Computed values

According to HSE06, the (101) surface of Mg4NiCu [P4/mcc] (8.0 Å film) (remark: doubtful: it includes the strain energy of another functional's geometry) has a surface energy of 1.04 J/m².
At the r²SCAN level, CaLa$_2$Pt$_2$PdSn$_3$ (110) [Amm2, No. 38] (7.9 Å film) shows a surface energy of 1.15 J/m².
At the r²SCAN level, the (10-10) surface of CoNiGe [P-62m] (11.4 Å film) shows a surface energy of 1.40 J/m².
At the HSE06 level, CaPtSi (010) [Pnma, No. 62] (6.5 Å film) (remark: doubtful: it includes the strain energy of another functional's geometry) shows a surface energy of 1.06 J/m².
At the MACE-MPA-0 (machine-learned potential) level, Ir$_3$Co (100) [Imm2, No. 44] (6.7 Å film) shows a surface energy of 2.73 J/m².
At the LDA level, Sr$_2$AlBiO$_6$ (100) [I4/m, No. 87] (8.3 Å film) (remark: doubtful: it includes the strain energy of another functional's geometry) shows a surface energy of 1.50 J/m².
According to BEEF-vdW, the (001) surface of Ti8Zn [I4/mmm] (7.8 Å film) (remark: doubtful: it includes the strain energy of another functional's geometry) has a surface energy of 1.75 J/m².
At the HSE06 level, the (100) surface of Mg3S2Se [Immm] (7.4 Å film) shows a surface energy of 0.82 J/m².